Calculated properties

LiAg3O4 (space group P-43n) by DFT-r2SCAN -> E_form -0.52 eV per atom